First-principles data

EAM (force field) gives MoW4Ta2 in No. 8 a shear modulus (Hill average) of 121.8 GPa, a Young's modulus (Hill average) of 316.7 GPa, a Poisson's ratio (Hill average) of 0.300, a longitudinal speed of sound in a polycrystal of 4.966 km/s, a transverse speed of sound in a polycrystal of 2.652 km/s and an elastic Debye temperature of 347.5 K.

HSE06 gives Sc3GeS2(11-20) in No. 164 (slab thickness = 3.7 Å) a density of states within about 0.2 eV of the Fermi level of 0.413 states/eV per atom.

HLE16 predicts that a 2D sheet of Pb4O2SBr2 in No. 12 (2-layer stack) has an ionization potential of 6.90 eV.

r2SCAN gives pyrite-type PtO2(001) (slab thickness = 4.9 Å) a surface energy of 1.53 J/m².

PBEsol predicts that a (100)-oriented film of Ni3Fe7 (around 13 Å thick, {110} surface in the parent cubic setting, substitutional Mn on the outermost Fe sites) has a net magnetic moment of 2.01 μB per atom.

r2SCAN gives a neutral selenium-on-sulfur antisite defect in CdPb2SSe2 in No. 44 (30-atom supercell) a calculated widest gap near the Fermi level of 0.624 eV and a calculated gap between filled and empty levels of 0.624 eV.

HSE06 gives cadmium replacing indium in In2LaMg6 in No. 123 (1-in-8 replacement) a density of states within about 0.4 eV of the Fermi level of 0.323 states/eV per atom.

HISS predicts that Ag2SeO4(001) in No. 70 (slab thickness = 12.5 Å) has an ionization potential of 8.08 eV.

HSE06@PBE gives InMgBr3(001) in No. 62 (slab thickness = 22.7 Å) a calculated smallest direct gap of 2.957 eV.

r2SCAN predicts that a neutral niobium-on-bismuth antisite defect in NbBiBa2O6 in No. 87 (40-atom supercell) has a mean outward shift of the defect site's first shell of neighbours of -0.211 Å and a largest shift of a host atom of 0.323 Å.

HSE06 gives Cu2Ag3 in No. 166 (remark: doubtful: it includes the strain energy of another functional's geometry) a formation energy of 0.08 eV per atom.

PET-OMat-S (machine-learned potential) predicts that Ga substituting for Si in TiPdSi in Pnma (1 in 16) has a substitution energy of 0.74 eV.

PBEsol gives ordered Zr0.75Ti0.25O2 in No. 8 a volume of 14.0 Å³ per atom.

HSE06 predicts that tin replacing arsenic in Pd2CaPAs in No. 107 (1-in-9 replacement) has a density of states within about 0.4 eV of the Fermi level of 0.314 states/eV per atom.

r2SCAN predicts that a (010)-oriented film of GdSi (thickness of about 8 Å, with substitution of the outermost Gd by Zr) has a work function of 4.09 eV.

r2SCAN gives tin replacing aluminum in K2H2AlOF5 in No. 63 (1-in-4 replacement) (remark: doubtful: differences from other cells or methods may come from unequal k-meshes, smearings or other settings) a largest spin moment on one atom of 0.245 μB.

MVS predicts that Ba2SiSeS4 in No. 8 has a mean electron effective mass of 0.99 electron masses.

r2SCAN predicts that a neutral Cs vacancy (next to 4 Au, 6 Cs and 4 I) in Cs3Au2I in P4/mmm (24-atom cell) (remark: doubtful: the cell, or its vacuum, may be too small for this result) has a largest shift of a host atom of 1.239 Å.

WC predicts that Ga3Ba(10-11) in No. 194 (slab thickness = 14.5 Å) has a density of states within about 0.2 eV of the Fermi level of 0.624 states/eV per atom.

r2SCAN gives AuCaSr2(100) in No. 62 (slab thickness = 11.9 Å) a mean distance to the nearest neighbour of 3.059 Å, a distance between the film's outermost nuclei of 10.86 Å and a shortest distance between two atoms of 2.843 Å.

r2SCAN gives Au substituting for Co in MoRuCoAl9 in R3 (1 in 4) a density of states within about 0.4 eV of the Fermi level of 0.242 states/eV per atom, a spin polarisation near the Fermi level of -19.22 %, a net spin moment of the cell of 3.892 μB and a largest spin moment on one atom of 1.287 μB.

r2SCAN predicts that a neutral phosphorus-on-gallium antisite defect (site 1 of 3) in Ga3In4P3As4 in No. 8 (42-atom cell, μi = μi(pure element)) has a formation energy of 2.57 eV.

PBEsol gives ThIrBi in F-43m (remark: without LO-TO splitting) a highest zone-center phonon frequency of 130 cm⁻¹.

HSE06 gives zinc replacing palladium (site 1 of 7) in Au3Pd13 in No. 38 (1-in-26 replacement) a density of states within about 0.4 eV of the Fermi level of 0.906 states/eV per atom.